## CuCoSi2 (100) surface [Pmn21, #31], 10.2 Å slab
PET-OMat-S (machine-learned potential) results
surface formation energy: 1.53 J m-2

## MnP (001) surface [Pnma, #62], 5.8 Å slab
DFT (PBE) results
remark: doubtful: it includes the strain energy of another functional's geometry
surface formation energy: 2.22 J m-2

## BaCdSbF [P4/nmm], (100) surface, 4.6 Å film
r2SCAN+D3(BJ) results
remark: doubtful: it includes the strain energy of another functional's geometry
surface formation energy: 0.64 J m-2

## MgLa2TiO6 [P21/c], (010) surface, 5.6 Å film
PET-OMAD-S+D3(BJ) (machine-learned potential) results
surface formation energy: 1.28 J m-2

## GeSiO4 [P21212], (010) surface, 4.7 Å film
DFT (PBE) results
surface formation energy: 0.41 J m-2

## InSc2N3 (100) surface [C2/m, #12], 14.4 Å slab
DFT (PBEsol) results
surface formation energy: 2.23 J m-2

## wurtzite AlAs (10-10) surface [P63mc, #186], 13.8 Å slab
PET-OMat-S (machine-learned potential) results
surface formation energy: 0.63 J m-2

## Al2Ga2InSb5 (11-20) surface [R3m, #160], 4.5 Å slab
MACE-MPA-0 (machine-learned potential) results
surface formation energy: 0.39 J m-2

## NiPdGe2 (100) surface [Pmn21, #31], 3.5 Å slab
DFT (PBE) results
remark: doubtful: it includes the strain energy of another functional's geometry
surface formation energy: 0.92 J m-2

## CuAgAs2S2 (100) surface [Pmn21, #31], 7.8 Å slab
DFT-LDA results
remark: doubtful: it includes the strain energy of another functional's geometry
surface formation energy: 0.64 J m-2

## lacunar spinel GaMo4Se8 (001) surface, 5.1 Å slab
MACE-MPA-0 (machine-learned potential) results
surface formation energy: 0.34 J m-2

## LuReNiAl [F-43m], (110) surface, 4.4 Å film
PET-OMat-S (machine-learned potential) results
surface formation energy: 0.87 J m-2

## α-Al (111) surface, 20.9 Å slab
DFT (PBEsol) results
surface formation energy: 0.94 J m-2
observed: Al (Fm-3m): mean surface energy = 1.14 J/m² (in ultra high vacuum or helium)

## Ga2AlAs3 [P3m1], (11-20) surface, 6.0 Å film
PBE+D3 results
remark: doubtful: it includes the strain energy of another functional's geometry
surface formation energy: 0.84 J m-2

## Cu5W (10-10) surface [P6322, #182], 3.9 Å slab
r2SCAN meta-GGA results
remark: doubtful: it includes the strain energy of another functional's geometry
surface formation energy: 1.94 J m-2

## NiPtRu2 (110) surface [P4mm, #99], 7.6 Å slab
WC results
remark: doubtful: it includes the strain energy of another functional's geometry
surface formation energy: 2.84 J m-2

## Ti3CN2 (100) surface [C2/m, #12], 9.0 Å slab
DFT-LDA results
remark: doubtful: it includes the strain energy of another functional's geometry
surface formation energy: 3.81 J m-2

## NiCoFe2 (110) surface [Pmmm, #47], 8.1 Å slab
MACE-MPA-0 (machine-learned potential) results
surface formation energy: 2.10 J m-2

## PdPb2 [I4/mcm], (101) surface, 9.1 Å film
DFT (PBE) results
surface formation energy: 0.50 J m-2

## rammelsbergite (NiAs2) [Pnnm], (010) surface, 11.5 Å film
MACE-MPA-0 (machine-learned potential) results
surface formation energy: 0.71 J m-2

## CoNi [P-6m2], (11-20) surface, 8.6 Å film
MEAM (force field) results
surface formation energy: 1.99 J m-2

## Ga6PAs5 (010) surface [Cm, #8], 18.2 Å slab
PBE+D3(BJ) results
remark: doubtful: it includes the strain energy of another functional's geometry
surface formation energy: 0.83 J m-2

## hcp Ag (11-20) surface, 7.2 Å slab
PET-OMat-S (machine-learned potential) results
surface formation energy: 0.84 J m-2
observed: Ag (Fm-3m): mean surface energy = 1.13 J/m²

## GaSb (100) surface [I-4m2, #119], 10.9 Å slab
PET-OMAD-S (machine-learned potential) results
surface formation energy: 0.36 J m-2

## TaVC2 (11-20) surface [R-3m, #166], 9.2 Å slab
PET-MAD-S 1.6 (machine-learned potential) results
surface formation energy: 3.50 J m-2

## AlAgCo (11-20) surface [P3m1, #156], 4.2 Å slab
MACE-MPA-0 (machine-learned potential) results
surface formation energy: 1.23 J m-2

## ω-Ti (0001) surface, 12.1 Å slab
PET-MAD-S 1.6 (machine-learned potential) results
surface formation energy: 2.20 J m-2
observed: Ti (phase not stated): mean surface energy = 1.7 J/m² (high temperature, printed temperature unit doubtful)

## trigonal Te (0001) surface, 9.9 Å slab
DFT (PBEsol) results
surface formation energy: 0.49 J m-2

## orthorhombic tridymite (SiO2) [C2221], (110) surface, 4.4 Å film
SevenNet-l3i5 (machine-learned potential) results
surface formation energy: 0.55 J m-2
observed: SiO2 (phase not stated): mean surface energy = 0.287 J/m²

## monoclinic Cu2GeS3 (010) surface, 11.1 Å slab
PET-OMAD-S (machine-learned potential) results
surface formation energy: 0.43 J m-2

## W3V (010) surface [Cmmm, #65], 4.4 Å slab
WC results
remark: doubtful: it includes the strain energy of another functional's geometry
surface formation energy: 3.36 J m-2

## orthorhombic PdSi (100) surface, 5.6 Å slab
DFT (PBE) results
surface formation energy: 1.46 J m-2